Computed values

Formula & Space group & Method & Result & measured \\
\hline
scandium cobalt arsenide Sc3Co4As4 & Immm, no. 71 & r2SCAN & volume per atom 14.6 Å³ per atom & - \\
vacancy-ordered double perovskite rubidium hexabromotitanate(IV) & - & r2SCAN+rVV10 & E_form -1.71 eV per atom & formation enthalpy = -1517 kJ/mol \\
(AsH2Cl)(PH2Cl) & P1 & r2SCAN & theoretical density 2.02 g/cm^3; energy above the lowest-energy combination of other phases 122 meV atom⁻¹; crystal binding energy relative to isolated atoms 2.51 eV per atom & - \\
Br2GeLa4S2Te & R3m, no. 160 & r2SCAN+D4 & volume per atom 32.3 Å³ per atom & - \\